Computed values

Formula, System, Method, Remark, ΔG(separated reactants → reactant complex) at 25 °C [kJ mol⁻¹], Activation free energy from the separated reactants to the first transition state (Si–O bond formation) at 25 °C [kJ mol⁻¹], ΔG of the first intermediate (adduct) vs. separated reactants at 25 °C [kJ mol⁻¹], Gibbs energy ΔG of transition state 2 (transfer of hydrogen) relative to the infinitely separated reactants at 25 °C [kJ mol⁻¹], "G_rel of intermediate 2 (adduct, 25 °C, reference: reactants at infinite separation) [kJ mol⁻¹]", ΔG(separated reactants → Si-N cleavage TS3) at 25 °C [kJ mol⁻¹]
"aqueous reaction Si(NHSiH3)3-NH2 + H3PO4 + H3O⁺ (Si–N cleavage, silicon nitride cluster model)", "associative mechanism, 3 additional explicit waters, preformed etchant complex at 1 mol/L", LC-ωPBE-D3(BJ)/SMD//B3LYP-D4, this method missed its lab check, -18.1, -9.7, -25.2, -28.2, -52.2, -32.9